Calculated properties

AlBNP [Pmm2], under uniaxial strain of +2.4% in the [001] direction by DFT (r2SCAN) => calculated band gap 0.00 eV
Sr2NaAsO [P4/mmm] by hybrid DFT (HSE06) => energy of formation -1.67 eV per atom
half-Heusler GaPtTa by DFT (r2SCAN) (remark: doubtful) => hole mass (harmonic mean over directions) 0.493 m_e
CaZrTi2O7 [C2] by DFT (r2SCAN) => hole mass (harmonic mean over directions) 2.224 m_e
BiAuRb2 [Cmcm] by DFT-PBEsol => mean electron mass 0.20 electron masses
ZnO [F-43m] by DFT (r2SCAN) (remark: doubtful: two programs disagree under PBEsol) => mean lattice thermal conductivity at 300 K with a single isotope of each element 60.84 W/(m K)
GaZnZrCa [F-43m] by MACE-MPA-0 (machine-learned potential) => lowest optical phonon at the zone centre (negative if imaginary) 104.7 cm⁻¹
InGeGaTe3 [I4mm], (100) plane strained biaxially by -1% by DFT (LDA) => volume 26.2 Å³ per atom